First-principles data

Q: What does DFT-r2SCAN give for a N-for-O substitution neighboring a Sn-for-Zn substitution in wurtzite ZnO (charge +1, Cs symmetry)?
A: The interatomic distance d_N–Zn from the defect N, averaged over 3 adjacent Zn atoms is 1.964 angstrom and the total spin magnetic moment is 0 μ_B.